formula & system & functional & remark & result \\
\hline
rhombohedral LaAlO3 & N–Sr complex (NO–SrLa) & HSE & N_O–Sr_La(+6) may not be converged & net spin moment (charge +6) 0 μB \\
α-quartz GeO2 & vacancy–vacancy complex (VO–VO) & HSE & - & net spin moment (charge -2) 0 μB \\